Calculated properties

crystal & space group & method & mean distance from S to its 7 nearest neighbours [Å] & mean distance from Te to its 7 nearest neighbours [Å] \\
\hline
La$_4$O$_2$TeS$_3$ & Cm & r2SCAN meta-GGA & 3.124 & 3.241 \\